With DFT (r2SCAN), we obtain for Na2EuTa2O7 (space group I4/mmm) a ΔEf of -2.94 eV/atom.

With DFT (r2SCAN), we obtain for YAuO2 (space group R-3m) a ΔEf of -2.44 eV/atom.

Calculations on Ca2PaSi6 (space group P-3m1) with DFT (r2SCAN) yield a ΔEf of -0.36 eV/atom.

With r2SCAN+U, we obtain for Mn2UO6 (space group P4_2/mnm) a ΔEf of -2.54 eV/atom.

Calculations on RbPdAuCl4 (space group P2_1/c) with r2SCAN+rVV10 yield a ΔEf of -1.03 eV/atom.

With DFT (r2SCAN), we obtain for Ti3W15In2 (space group P4/mmm) a ΔEf of -0.06 eV/atom.

With DFT-PBE, we obtain for CoWO2F4 (space group Cm) a ΔEf of -2.20 eV/atom.

With DFT (r2SCAN), we obtain for TlCaZrF7 (space group Cmcm) a ΔEf of -3.72 eV/atom.

Calculations on Gd2SnS5 (space group Pbam) with r2SCAN+rVV10 yield a ΔEf of -1.70 eV/atom.

Calculations on MnFeAlSn (space group I-4m2) with DFT (r2SCAN) yield a ΔEf of -0.01 eV/atom.

With DFT-PBE, we obtain for Na2Nb3B12 (space group R-3m) a ΔEf of -0.33 eV/atom.

Calculations on Mn4B6O13 (space group I-43m) with r2SCAN+U yield a ΔEf of -2.49 eV/atom.